Cr1 P1 S3 in Pnma, #62 / r²SCAN+rVV10 / average Bader charge of Cr: 1.38 e / average Bader charge of P: 0.81 e / average Bader charge of S: -0.73 e
Na1 Sb2 in C2/m, #12 / DFT-HSE06 / theoretical VBM–CBM gap: 0.32 eV
Al1 N1 Ni1 O1 in P4/nmm, #129 / DFT-r2SCAN / interband contribution to ε_2 at 0.5 eV: 23 / interband contribution to ε_2 at 0.75 eV: 10 / interband contribution to ε_2 at 1 eV: 5.5 / interband contribution to ε_2 at 1.25 eV: 3.5 / interband contribution to ε_2 at 1.5 eV: 3.4 / interband contribution to ε_2 at 2 eV: 8.5
Ca2 Ge4 Ir3 Ru1 in P-4m2, #115 / DFT-r2SCAN / hyperbolic window width: 0.00 eV / mean imaginary part of the interband dielectric function from 800 to 2500 nm: 33
Pd8Au2As in P4/mmm / DFT-r2SCAN / mean imaginary part of the interband dielectric function from 800 to 2500 nm: 48
O5 P1 Re1 in C2/c, #15 / DFT-r2SCAN / per-atom electron population of the occupied Re(5d) states: 4.4 / Re 5d-band center vs. VBM (occupied states): -5.57 eV / per-atom electron population of the occupied P(3p) states: 1.0 / P 3p-band center vs. VBM (occupied states): -8.24 eV / per-atom electron population of the occupied O(2p) states: 4.8 / O 2p-band center vs. VBM (occupied states): -6.09 eV
Ag2 Al7 Ca3 in R-3m, #166 / DFT-r2SCAN / CIE L*: 82 / a*: 0.00 / colour coordinate b*: 1 / C*: 1
Si1 Sn6 Ti10 in P-31m, #162 / DFT-r2SCAN / average Bader charge of Ti: 1.09 e / average Bader charge of Sn: -1.54 e / average Bader charge of Si: -1.67 e